{"compound": "rhombohedral Cs4BaNi3F12", "space_group": "R-3m", "method": "PBE+U", "E_form [eV atom⁻¹]": -2.90}
{"compound": "rhombohedral ordered In0.5Ga1.5O3", "space_group": "R3", "method": "r2SCAN", "remark": "doubtful: it includes the strain energy of another functional's geometry", "E_form [eV atom⁻¹]": -1.97}
{"compound": "CeLiBi", "space_group": "F-43m", "method": "PBEsol", "E_form [eV atom⁻¹]": -0.36}
{"compound": "orthorhombic SnC2O6", "space_group": "C222", "method": "LDA", "E_form [eV atom⁻¹]": -1.29}
{"compound": "Fe7Pt8Mn", "space_group": "Cmmm", "method": "AM05", "remark": "doubtful: it includes the strain energy of another functional's geometry", "E_form [eV atom⁻¹]": -0.20}
{"compound": "tetragonal Sr2TiNbO6", "space_group": "P4/mmm", "method": "SevenNet-l3i5 (machine-learned potential)", "E_form [eV atom⁻¹]": -2.96}
{"compound": "CuSi3", "space_group": "P-6m2", "method": "PBE", "E_form [eV atom⁻¹]": 0.37}
{"compound": "orthorhombic AgZn2GaS4", "space_group": "Pmn21", "method": "r2SCAN", "E_form [eV atom⁻¹]": -0.80}
{"compound": "WTiSTe3", "space_group": "P3m1", "method": "rev-vdW-DF2", "E_form [eV atom⁻¹]": -0.47}
{"compound": "tetragonal Cd3PbO4", "space_group": "I4mm", "method": "r²SCAN+rVV10", "remark": "doubtful: it includes the strain energy of another functional's geometry", "E_form [eV atom⁻¹]": -0.97}
{"compound": "tetragonal Ru2Sn3", "method": "PET-MAD-S 1.6 (machine-learned potential)", "E_form [eV atom⁻¹]": -0.15}
{"compound": "2H-SiC", "space_group": "P63mc", "system": "started as wurtzite", "method": "LDA", "remark": "doubtful: it includes the strain energy of another functional's geometry", "E_form [eV atom⁻¹]": -0.24, "observed": "SiC (phase not stated): formation enthalpy -65.3 kJ/mol (298 K)"}
{"compound": "tetragonal ordered HgCl0.5I0.5", "space_group": "I4mm", "method": "PBEsol+D3", "remark": "doubtful: it includes the strain energy of another functional's geometry", "E_form [eV atom⁻¹]": -0.51}
{"compound": "rhombohedral Bi2Te3", "space_group": "R-3m", "method": "SevenNet-l3i5+D3(BJ) (machine-learned potential)", "E_form [eV atom⁻¹]": -0.25, "observed": "formation enthalpy -77.4 kJ/mol, or -0.16 eV/atom (298 K)"}
{"compound": "monoclinic Ta2Nb4Se15", "space_group": "Cm", "method": "rSCAN", "remark": "doubtful: it includes the strain energy of another functional's geometry", "E_form [eV atom⁻¹]": -0.60}
{"compound": "MgGe2TeO6", "space_group": "Fm-3m", "method": "r2SCAN", "E_form [eV atom⁻¹]": -1.17}
{"compound": "monoclinic Y2Sc2GaN5", "space_group": "C2/m", "method": "PBE", "E_form [eV atom⁻¹]": -1.61}
{"compound": "hexagonal SnSi2", "space_group": "P6/mmm", "method": "PBE", "remark": "doubtful: it includes the strain energy of another functional's geometry", "E_form [eV atom⁻¹]": 0.44}
{"compound": "rhombohedral Zn2HfSiO6", "space_group": "R3", "method": "PBEsol", "E_form [eV atom⁻¹]": -2.47}
{"compound": "tetragonal MnCo6Pt", "space_group": "P4/mmm", "method": "MACE-MPA-0 (machine-learned potential)", "E_form [eV atom⁻¹]": 0.01}
{"compound": "In3GaSe3S", "space_group": "P3m1", "method": "r²SCAN+D3(BJ)", "E_form [eV atom⁻¹]": -0.67}
{"compound": "Rb2AgFe3F12", "space_group": "C2/m", "method": "PBE+U", "E_form [eV atom⁻¹]": -2.63}
{"compound": "MoS2", "system": "2D form", "method": "PBE+rVV10L", "remark": "doubtful: it includes the strain energy of another functional's geometry", "E_form [eV atom⁻¹]": -0.72}
{"compound": "tetragonal Pt7Rh", "space_group": "P4/mmm", "method": "LDA", "remark": "doubtful: it includes the strain energy of another functional's geometry", "E_form [eV atom⁻¹]": 0.04}
{"compound": "tetragonal FeCu2PtNi4", "space_group": "P4mm", "method": "MACE-MPA-0 (machine-learned potential)", "E_form [eV atom⁻¹]": -0.04}
{"compound": "rhombohedral Sn4PbSTe4", "space_group": "R3m", "method": "SevenNet-0 (machine-learned potential)", "E_form [eV atom⁻¹]": -0.36}
{"compound": "TaSnSe4", "system": "2D form", "method": "PET-OMat-S (machine-learned potential)", "E_form [eV atom⁻¹]": -0.55}
{"compound": "Hf2ZrCN2", "space_group": "Imm2", "method": "PET-OMat-S (machine-learned potential)", "E_form [eV atom⁻¹]": -1.58}
{"compound": "trigonal MgSnN2", "space_group": "P3m1", "method": "PBE+D3", "remark": "doubtful: it includes the strain energy of another functional's geometry", "E_form [eV atom⁻¹]": -0.34}
{"compound": "YSc2AlN4", "space_group": "R3m", "method": "PBE", "E_form [eV atom⁻¹]": -1.55}
{"compound": "orthorhombic GePb3C3Sn", "space_group": "Pmm2", "method": "r2SCAN", "E_form [eV atom⁻¹]": 1.05}
{"compound": "W2AlN", "space_group": "P63/mmc", "method": "PBEsol", "E_form [eV atom⁻¹]": -0.10}